{"formula": "amorphous HfO2 with a surface OH density of 6.7 nm⁻²", "case": "surface O atom (bonded to 2 H and Hf; donating an H bond to O; 0.1 Å below the adsorbate-free surface's top heavy atom) beside reacted SiI4 (split into I3Si (on O) and I (on Hf)), 0.84 nm⁻² coverage", "xc": "r2SCAN on r2SCAN+rVV10 geometries", "remark": "one small patch, and a learned potential made the glass; other products may be lower", "ground-state Bader charge of O [e]": -1.32, "Bader charge on core-ionised O, counting the hole's positive charge [e]": -1.03}